DFT results

With transition-state theory on r2SCAN+rVV10 (no better than guessing on published processes), we obtain for the initial uptake of Mo(CO)6 after the inhibitor 2,2,6,6-tetramethyl-3,5-heptanedione (enol) (100 Pa; a full layer wherever it stays) on bare Mo(110) versus amorphous Si3N4 with 4.3 NH2 and 4.3 NH per nm² (precursor at 10 Pa) (remark: this method missed its lab check on sticking probabilities; first steps on ideal surfaces, not a film's selectivity; one patch of a glass that a learned potential made; the slab has a lower form; this approach missed its lab check on selectivity; uptake on Mo(110) is rough) a decadic logarithm of the uptake rate ratio r(Mo(110))/r(Si₃N₄) at 150 °C of 10.8, a decadic logarithm of the uptake rate ratio r(Mo(110))/r(Si₃N₄) at 250 °C of 8.5 and a decadic logarithm of the uptake rate ratio r(Mo(110))/r(Si₃N₄) at 350 °C of 6.9.